Computed values

Calculations on Al4 Pd5 Ta1 (P4/mmm) with DFT (r2SCAN) yield a real part ε_1 of the complex permittivity for 633 nm light of -8.6 and an ε″(633 nm) of 8.6.